Calculated properties

According to r2SCAN+rVV10, the interface between Ti(0001) and Nb$_2$C(0001) has an equilibrium interface separation d$_{eq}$ of 2.44 Å.
At the r2SCAN with HSE06 band edges level, ErPt$_3$ on a Si(110) substrate (remark: this method failed its lab check; 4f levels left out) shows a φ$_{Bn}$ of 0.63 eV and a φ$_{Bp}$ of 0.49 eV.
At the r2SCAN+rVV10 level, a hexagonal PtSb(10$\bar{1}$0)/trigonal MgI$_2$(0001) junction (remark: this method failed a lab check: work of separation) shows an ideal work of separation of 0.22 J m-2.
According to r2SCAN+rVV10 with HSE06 band edges, hexagonal LaSeF(0001) with a hexagonal WSe$_2$(0001) overlayer has a valence band offset of WSe$_2$ with respect to LaSeF of -0.53 eV and a conduction band offset of WSe$_2$ with respect to LaSeF of -1.57 eV.
At the HSE06 with spin–orbit coupling level, the junction between GaSb and GaP$_{0.125}$Sb$_{0.875}$, strained to InAs (001) shows a conduction band offset of GaP$_{0.125}$Sb$_{0.875}$ with respect to GaSb of -0.103 eV, a valence band offset of GaSb with respect to GaP$_{0.125}$Sb$_{0.875}$ of 0.036 eV, a calculated bandgap of GaSb of 0.610 eV and a calculated bandgap of GaP$_{0.125}$Sb$_{0.875}$ of 0.543 eV.
According to r2SCAN+rVV10 with HSE06 band edges, the BiOBr monolayer/WSi$_2$(110) interface (remark: this method failed a lab check: a barrier's change between two contacts, against spectra) has a φ$_{Bp}$ of 3.645 eV.
According to a dielectric-dependent hybrid with spin–orbit coupling, the junction between BaZr$_{0.5}$Sn$_{0.5}$O$_3$ and SrZr$_{0.75}$Hf$_{0.25}$O$_3$, strained to LaInO$_3$ (001) has a valence band offset of BaZr$_{0.5}$Sn$_{0.5}$O$_3$ with respect to SrZr$_{0.75}$Hf$_{0.25}$O$_3$ of 0.010 eV, a calculated bandgap of BaZr$_{0.5}$Sn$_{0.5}$O$_3$ of 6.595 eV and a calculated bandgap of SrZr$_{0.75}$Hf$_{0.25}$O$_3$ of 6.009 eV.
According to r2SCAN+rVV10, F-43m CdSe(110) on I-42d AgAlTe2(110), fit 3 (remark: this method missed its lab check) has a valence band offset of CdSe with respect to AgAlTe$_2$ of -0.75 eV and a conduction band offset of CdSe with respect to AgAlTe$_2$ of -1.41 eV.
At the r2SCAN+rVV10 level, chalcopyrite AgGaTe$_2$(110) with a cubic InAs(110) overlayer (remark: not checked against measurements) shows a valence band offset of InAs with respect to AgGaTe$_2$ of -0.20 eV and a conduction band offset of InAs with respect to AgGaTe$_2$ of -0.79 eV.
At the r2SCAN+rVV10 with HSE06 band edges level, MoSi$_2$N$_4$/SnS bilayer shows a conduction band offset of MoSi$_2$N$_4$ with respect to SnS of -0.711 eV.
According to HSE06 with spin–orbit coupling, the junction between GaAs$_{0.5625}$P$_{0.4375}$ and GaP, strained to GaP (001) has a conduction band offset of GaP with respect to GaAs$_{0.5625}$P$_{0.4375}$ of 0.014 eV, a valence band offset of GaAs$_{0.5625}$P$_{0.4375}$ with respect to GaP of 0.441 eV, a calculated bandgap of GaAs$_{0.5625}$P$_{0.4375}$ of 1.764 eV and a calculated bandgap of GaP of 2.218 eV.
According to HSE06 with spin–orbit coupling, the junction between In$_{0.5}$Ga$_{0.5}$As$_{0.1875}$Sb$_{0.8125}$ and InAs, strained to InAs (001) has a conduction band offset of InAs with respect to In$_{0.5}$Ga$_{0.5}$As$_{0.1875}$Sb$_{0.8125}$ of -0.594 eV, a valence band offset of In$_{0.5}$Ga$_{0.5}$As$_{0.1875}$Sb$_{0.8125}$ with respect to InAs of 0.647 eV, a calculated bandgap of In$_{0.5}$Ga$_{0.5}$As$_{0.1875}$Sb$_{0.8125}$ of 0.247 eV and a calculated bandgap of InAs of 0.300 eV.
According to a dielectric-dependent hybrid with spin–orbit coupling, NaNbO3/KTaO3 on SrTiO3(001) (remark: this method failed a lab check: barrier for electrons) has a conduction band offset of KTaO$_3$ with respect to NaNbO$_3$ of 0.275 eV.
At the a dielectric-dependent hybrid with spin–orbit coupling level, the junction between CaZrO$_3$ and KTaO$_3$, strained to NdScO$_3$ (001) (remark: this method failed a lab check: barrier for electrons) shows a conduction band offset of KTaO$_3$ with respect to CaZrO$_3$ of -2.088 eV.
At the r2SCAN+rVV10 level, a cubic La(111)/cubic Li$_2$S(110) junction shows a shortest film–substrate distance of 3.02 Å and an interface dipole Δ of 0.96 eV.
At the dielectric-dependent PBE0 level, amorphous Al1O1.09N0.27 on SiGe (remark: a learned potential made the glass; this method failed its lab check) shows a calculated insulator band gap of 5.922 eV.
At the r2SCAN+rVV10 level, a tetragonal NbAs(101)/monoclinic NdPO$_4$(010) junction shows a shortest film–substrate distance of 2.14 Å and an interface dipole Δ of 0.48 eV.
According to r2SCAN+rVV10, a layered perovskite Ca$_3$Ti$_2$O$_7$(100)/cubic CuBr(100) junction has an ideal work of separation of 0.86 J m-2, a shortest film–substrate distance of 1.85 Å and an interface dipole Δ of -2.08 eV.
According to r2SCAN+rVV10, a tetragonal YSi$_2$(001)/tetragonal CdZnTe$_2$(001) [zincblende (100)] junction (remark: this method failed a lab check: work of separation) has an ideal work of separation of 0.57 J m-2.
According to r2SCAN+rVV10, the interface between Pt$_3$Sn(111) and LiTaO$_3$(10$\bar{1}$0) (remark: this method failed a lab check: a work of adhesion's change between two substrates) has an ideal work of separation of 1.01 J m-2, a min(W$_{sep}$, 2γ_metal) of 1.01 J m-2 and a wetting angle θ of 114 degrees.
According to r2SCAN+rVV10, the interface between W(110) and C-terminated Ti$_3$AlC(111) has an ideal work of separation of 5.66 J m-2, a min(W$_{sep}$, 2γ_metal) of 5.66 J m-2, a wetting angle θ of 63 degrees and an equilibrium interface separation d$_{eq}$ of 1.24 Å.
At the r2SCAN with hybrid band edges level, a B$_2$Ti$_2$O$_7$/4H-SiC gate stack (remark: a learned potential made the glass; this method failed a lab check: barrier for electrons) shows a conduction band offset of B$_2$Ti$_2$O$_7$ with respect to 4H-SiC of 0.559 eV.
At the r2SCAN+rVV10 with HSE06 band edges level, cubic perovskite RbCaF$_3$(110) with a monoclinic Cu$_2$SiSe$_3$(010) overlayer shows a valence band offset of Cu$_2$SiSe$_3$ with respect to RbCaF$_3$ of 5.17 eV and a conduction band offset of Cu$_2$SiSe$_3$ with respect to RbCaF$_3$ of -2.13 eV.
According to a dielectric-dependent hybrid with spin–orbit coupling, the junction between KNbO$_3$ and LaGaO$_3$, strained to KNbO$_3$ (001) has a valence band offset of KNbO$_3$ with respect to LaGaO$_3$ of 0.151 eV, a calculated bandgap of KNbO$_3$ of 2.889 eV and a calculated bandgap of LaGaO$_3$ of 5.442 eV.
At the r2SCAN with hybrid band edges level, a Ti$_{0.7}$Si$_{0.3}$O$_2$/GaN gate stack (remark: a learned potential made the glass) shows a valence band offset of GaN with respect to Ti$_{0.7}$Si$_{0.3}$O$_2$ of 1.483 eV.
According to r2SCAN with HSE06 band edges, Zr$_2$Ga on a N-terminated diamond(100) substrate (remark: this method failed its lab check) has a φ$_{Bn}$ of 3.32 eV and a φ$_{Bp}$ of 1.98 eV.
At the r2SCAN with HSE06 band edges level, LaRh$_2$ on a Ge(110) substrate (remark: this method failed its lab check) shows a φ$_{Bn}$ of 0.50 eV and a φ$_{Bp}$ of 0.16 eV.
According to r2SCAN+rVV10 with HSE06 band edges, half-Heusler YPtSb(110) with an orthorhombic Ag$_2$BaSnS$_4$(001) overlayer has a valence band offset of Ag$_2$BaSnS$_4$ with respect to YPtSb of -0.56 eV and a conduction band offset of Ag$_2$BaSnS$_4$ with respect to YPtSb of 0.12 eV.
At the r2SCAN+rVV10 level, an orthorhombic LaLuO$_3$(100)/face-centered cubic Pt(100) junction (remark: this method missed its lab check) shows an out-of-plane static dielectric constant of the film material (bulk value) of 25.0 and an optical dielectric constant of the film's bulk crystal along the film normal of 4.44.
According to r2SCAN meta-GGA, VIr on a ZnTe(001) substrate has a γ$_{int}$ of 1.70 J m-2.
At the r2SCAN+rVV10 level, a rhombohedral B$_{13}$C$_2$(01$\bar{1}$2)/cubic HgF$_2$(110) junction (remark: this method failed a lab check: work of separation) shows an ideal work of separation of 4.51 J m-2.
According to r2SCAN+rVV10 with HSE06 band edges, orthorhombic BiNbO$_4$(010) contacted by hexagonal YGa$_2$(10$\bar{1}$1) (remark: this method failed a lab check: a barrier's change between two metals on one substrate) has a φ$_{Bn}$ of 1.20 eV and a φ$_{Bp}$ of 2.94 eV.